We ran SevenNet-l3i5 (machine-learned potential) on the point defect Mg_Ti (site 1 of 3) in ordered Zr0.25Ti0.75PtSi in Pm (1 in 6) and found that its energy of substitution is 0.89 eV.

When Ir5VNb2 in Amm2 is calculated with optB88-vdW, the density of states within about 0.4 eV of the Fermi energy is 0.773 states/eV per atom, the spin polarisation near the Fermi level is 3.93 % and the largest atomic spin magnetic moment is 0.602 Bohr magnetons.

When the point defect Cd_Na in ordered CsNa0.5Li0.5Te in P-4m2 (1 in 4) is calculated with HSE, the calculated widest gap in the density of states around EF is 2.276 eV and the calculated HOMO-LUMO gap is 0.000 eV.

When ordered ScNiPdZn0.5Cd0.5 in P-4m2 is calculated with r²SCAN, the density of states within about 0.4 eV of the Fermi energy is 0.595 states/eV per atom.

When In4Ga3AlAs8 in Pm is calculated with r²SCAN, the calculated widest gap in the density of states around EF is 0.484 eV and the calculated HOMO-LUMO gap is 0.484 eV.

When the point defect Ga_Al in AlMgNO in Pca21 (6.25% Ga) is calculated with r²SCAN, the calculated widest gap in the density of states around EF is 3.504 eV and the calculated HOMO-LUMO gap is 3.504 eV.

We ran DFT-LDA on PbSnSr2H12 in R-3 and found that its bulk modulus B0 is 32 GPa.

We ran GGA-PBEsol on Au4ZrSc5 in P4/mmm and found that its bulk modulus B0 is 103 GPa.

When Ga3In3P5As in Pm is calculated with HSE, the calculated widest gap in the density of states around EF is 1.247 eV and the calculated HOMO-LUMO gap is 1.247 eV.

When the point defect Sb_Ge (next to 1 S and 2 Se) in Ge7S3SeTe3 in P1 (1 in 14) is calculated with r²SCAN (remark: doubtful), the energy of substitution is 0.27 eV.

We ran v2-sregTM on Mn2TaS6 in C2/m (remark: doubtful: the k-mesh, or the interpolation on it, may be too coarse) and found that its net spin moment is 0.58 μ_B/atom.

We ran LDA+SOC on the (001) surface of Cr2ZrS4 in C2/m (5.4 Å film) and found that its work function Φ is 5.00 eV.

When a nanosheet of ordered Hf0.6Ti0.4S0.8Se1.2 in Cm (1 layer) is calculated with r2SCAN+D3(BJ), the formation energy from the elements is -1.48 eV/atom.

We ran r²SCAN on V substituting for Ga in D03 Fe3Ga in Fm-3m (1 in 8) (remark: doubtful) and found that its lattice parameter a is 5.794 Å, its mean distance between the dopant and its 8 nearest neighbours is 2.457 Å and its change in cell volume per atom is -0.015 %.

When the point defect Nb_i^× in NbAg3Se2Te2 in Cmm2 (32-atom cell, from the pure elements) is calculated with r2SCAN+D3(BJ) (remark: doubtful: it includes the strain energy of another functional's geometry), the defect formation energy is 1.11 eV.

We ran SevenNet-l3i5 (machine-learned potential) on La4PSe3 in I4/mmm and found that its average volume per atom is 28.3 Å³/atom.

When the (11-20) face of Al2InP2Sb in P3m1 (6.1 Å film) is calculated with HSE, the calculated minimum vertical band gap is 0.731 eV.

When the point defect Li_Pt (site 2 of 2) in D022 Pt3V in I4/mmm (1 in 24) is calculated with r2SCAN+D3(BJ) (remark: doubtful: it includes the strain energy of another functional's geometry), the energy of substitution is -0.05 eV.

When the point defect V_C^× (site 4 of 4) in NbZr6C7 in R-3m (42-atom cell, from the pure elements) is calculated with HSE (remark: doubtful: it includes the strain energy of another functional's geometry), the defect formation energy is 0.79 eV.

We ran PET-MAD-S 1.6 (machine-learned potential) on GaTa4Se4S4 in F-43m and found that its formation energy from the elements is -1.05 eV/atom.

We ran rMS-RPBEl on Al2Ni4TiSc in Amm2 and found that its density of states within about 0.4 eV of the Fermi energy is 0.710 states/eV per atom.

When Ag2Te3 in Immm is calculated with HSE (remark: doubtful: it includes the strain energy of another functional's geometry), the formation energy from the elements is 0.00 eV/atom.

We ran r²SCAN on the (110) face of Al3CuNi2 in P4/mmm (4.1 Å film) and found that its avg. NN distance rNN is 2.447 Å, its film thickness (nucleus to nucleus) is 2.121 Å and its shortest interatomic contact is 2.422 Å.

When the (010) face of MoTa2Ti in Immm (6.9 Å film) is calculated with LDA (VWN) (remark: doubtful: it includes the strain energy of another functional's geometry), the γ_surf is 2.58 J m⁻².